We ran RPBE on sigma-5 (210)[001] symmetric tilt grain boundary in fcc Cu with Zn impurity (one solute per 0.86 nm² of boundary area) (remark: the same calculation in r2SCAN missed its lab check) and found that its solute segregation energy to the lowest-energy site from a substitutional site in bulk Cu (negative if bound) is -0.15 eV.